DFT results

H1 N1 Sr2 (P-3m1)
functional: PET-OMAD-S (machine-learned potential)
elastic constant C44: 12.49 GPa
Hill-averaged Poisson ratio: 0.243
polycrystalline P-wave velocity: 4.082 km s⁻¹
transverse wave speed cT in a polycrystalline solid: 2.377 km s⁻¹
θD from elastic constants: 293.9 K

Ba4 Zn3 (R-3m)
functional: r2SCAN
lattice constant a: 5.783 Å
cell parameter along the c axis: 28.22 Å